Crystal; Case; Functional; Remark; Average back-bond ICOHP to Ge before surface modification (bonds that stay intact, surface Ge that receives 3 added O) [eV]; Mean ICOHP of remaining germanium–germanium back bonds after the modification at surface Ge attached to 3 added O [eV]
Ge(111):Cl (1 ML Cl on the top Ge atoms) after adsorption of 21.7 O per nm²; 1.25 nm² slab cell; r2SCAN+rVV10; "a rebuilt layer, which a real surface needn't reach; from a provisional projection"; -5.25; -5.50